Simulation summary

* aluminum nitride AlN, Si–Hf complex (Si_{Al}–Hf_{Al}), charge +1, spin 1/2, about C1 symmetry, nucleus: Al with 4 N at 1.87 to 1.90 Å, 3.03 Å from the atom with the most spin: r2SCAN on HSE06 geometries (remark: sensitive to the k-mesh) ²⁷Al quadrupolar coupling constant -3.58 MHz, Voronoi atomic spin population ρ 0.015 electrons
* corundum (Al2O3), Si–La complex (Si_{Al}–La_{Al}), charge 0, spin 1/2, about C1 symmetry, nucleus: Al with 6 O at 1.71 to 2.05 Å, 3.91 Å from the atom with the most spin: PBEsol on HSE06 geometries (remark: this charge is never the stable one) ²⁷Al quadrupolar coupling constant -13.6 MHz, Voronoi atomic spin population ρ 0.011 electrons